Simulation summary

trigonal V₁₀Ga₆C (P3̄1m)
functional: r2SCAN meta-GGA
bulk modulus B: 161 GPa

triclinic Cu₃Ta₂O₈ (P1̄)
functional: r2SCAN meta-GGA
bulk modulus B: 126 GPa

monoclinic SrZrSi₂O₇ (P2₁/c)
functional: r2SCAN+rVV10
bulk modulus B: 111 GPa

orthorhombic Sc₂Sn₅ (Pmmn)
functional: DFT (PBEsol)
bulk modulus B: 70 GPa